DFT results

| crystal | system | functional | remark | N 1s BE (vs. E_vac of the adsorbate-free surface, one-point calibration to experiment) [eV] | nitrogen 1s core-electron binding energy shift (ΔCEBE) from the same level in the substrate [eV] |
|---|---|---|---|---|---|
| β-Si3N4(0001) with 6.0 NH2 and 6.0 NH per nm² | surface N atom (bonded to H and Si, and to Ta of the adsorbate; accepting an H bond from N, donating an H bond to N; 0.1 Å above the adsorbate-free surface's top heavy atom) beside the adsorbed product of the step N-H* + Ta(NtBu)(NEt2)3 → N-Ta(NtBu)(NEt2)2* + HNEt2, coverage 0.67 per nm² | PBEsol ΔSCF on r²SCAN+rVV10 geometries | its lab check passed, but had no case like this; the product may have lower forms | 400.91 | 0.36 |
| AlN(10-10) with one NH2 on each surface Al atom and one H on each surface N atom | surface N atom (bonded to 2 H and Al, and to W of the adsorbate; donating an H bond to N; 0.2 Å above the adsorbate-free surface's top heavy atom) beside reacted WF6 (split into F5H2NW (with NH2 from the slab, on N) and F (on Al)), coverage 1.08 per nm² | PBEsol ΔSCF on r²SCAN+rVV10 geometries | its lab check passed, but had no case like this; other products may be lower | 402.53 | 1.59 |